DFT results

tetragonal LaYAgAl [P4mm] | DFT-LDA (remark: doubtful: it includes the strain energy of another functional's geometry) | formation energy per atom -0.3 eV/atom
rhombohedral Y2CS [R3m] | WC (remark: doubtful: it includes the strain energy of another functional's geometry) | formation energy per atom -1.4 eV/atom
La4Zr4BiPb3 [I4mm] | DFT (PBEsol) | formation energy per atom -0.5 eV/atom
Al4TeSe2S [Pm] | HSE06+D3(BJ) | formation energy per atom -0.7 eV/atom
tetragonal Zr4RuPd [P4/mmm] | r2SCAN meta-GGA | formation energy per atom -0.5 eV/atom
trigonal Sn3Be3Se4Te2 [P3m1] | DFT (PBEsol) | formation energy per atom -0.3 eV/atom
MgSO4 [I41/amd] | DFT (PBEsol) | formation energy per atom -2.0 eV/atom [expt.: MgSO4 (orthorhombic): formation enthalpy = -2.2079 eV/atom (298 K)]
rhombohedral Al5N2P3 [R3m] | PET-MAD-S 1.6+D3(BJ) (machine-learned potential) | formation energy per atom -0.8 eV/atom
monoclinic Sc2Ti4O11 [C2/m] | HSE06 hybrid DFT | formation energy per atom -3.3 eV/atom
tetragonal MgLa2Ga3 [P4/mmm] | DFT (PBEsol) | formation energy per atom -0.4 eV/atom
Y3Sb2Se [P-3m1] | DFT (PBEsol) | formation energy per atom -1.4 eV/atom
tetragonal Cu2HgPbS4 [I-42m] | PET-OMAD-S (machine-learned potential) | formation energy per atom -0.2 eV/atom
rhombohedral ordered Sn0.125Ge0.125Si0.75 [R3m] | DFT-LDA (remark: doubtful: it includes the strain energy of another functional's geometry) | formation energy per atom 0.1 eV/atom
tetragonal MgAuCu2 [I-4m2] | PET-OMAD-S (machine-learned potential) | formation energy per atom -0.2 eV/atom
hexagonal HfPd2Al [P6_3/mmc] | DFT-LDA (remark: doubtful: it includes the strain energy of another functional's geometry) | formation energy per atom -0.9 eV/atom
rhombohedral Tl2Ga2AlSb5 [R3m] | DFT-LDA (remark: doubtful: it includes the strain energy of another functional's geometry) | formation energy per atom 0.0 eV/atom